First-principles data

Crystal & Space group & Functional & Remark & Result \\
\hline
rhombohedral GaInO$_3$ & R$\bar{3}$ & DFT (PBEsol) & - & lattice constant a 5.242 Å; lattice constant c 14.12 Å; density 6.897 g/cm³; mean distance to the nearest neighbour 1.988 Å; shortest distance from Ga to its first shell of neighbours 1.958 Å; longest distance from Ga to its first shell of neighbours 2.071 Å \\
tetragonal Nb$_2$TaP$_3$ & I4/mmm & SevenNet-l3i5 (machine-learned potential) & doubtful: it relaxed to a cell whose proportions differ from the given one's by over 8% & elastic constant C44 27.87 GPa; Poisson's ratio (Hill average) 0.355; longitudinal speed of sound in a polycrystal 5.113 km/s; transverse speed of sound in a polycrystal 2.425 km/s; elastic Debye temperature 317.4 K \\
Na2PbTiO4 & I-4m2 & MACE-MPA-0 (machine-learned potential) & - & formation energy -1.97 eV/atom \\
monoclinic Al$_7$P$_6$As & Cm & DFT (PBEsol) & - & transverse speed of sound in a polycrystal 4.178 km/s; elastic Debye temperature 503.8 K \\